Calculated properties

Compound	System	Method	Remark	E_vac − E_VBM [eV]
Bi3Sb3SeS2Te6	2D sheet, -0.8% biaxial strain in its plane	PBE+D3(BJ)	doubtful	4.96
SnO (tin monoxide)	2D sheet	PBE	-	5.34
HfSe2	sheet, +2.4% uniaxial strain in its plane, at right angles to a shortest lattice vector	PBEsol	-	5.48
WMoSe3Te	2D sheet, +1.5% uniaxial strain along a shortest lattice vector	PBE	doubtful	5.26
InTe (indium monotelluride)	2D sheet	HSEsol	-	5.97
In2SeS	2D sheet	HSE06@PBE	doubtful	6.68
CdPSe3	sheet	HSE06@PBE	-	6.13
TiSSe	sheet	HSEsol	doubtful	6.76
In3GaS4	2D sheet	PBE	doubtful	6.37
GeSe (germanium selenide)	2D sheet, +0.75% uniaxial strain along a shortest lattice vector	r2SCAN	-	4.38
GeBi2Te4	2D sheet, +2% biaxial strain in its plane	r2SCAN	-	5.49
GeTe (germanium telluride)	2D sheet	PBE	-	4.25